DFT results

Formula & System & Method & Remark & Shortest O-Al distance [Å] & Shortest O-Ni distance [Å] & Bader charge of the O solute [e] & Expansion normal to the boundary, relative to the clean one [Å] \\
\hline
interstitial O at the Σ7 (321)[-111] symmetric tilt grain boundary in CsCl-type NiAl & number of solute atoms per unit GB area = 3.26 nm⁻² & DFT (r2SCAN) & the solute changed the boundary's structure & 1.83 & 1.92 & -1.72 & 0.33 \\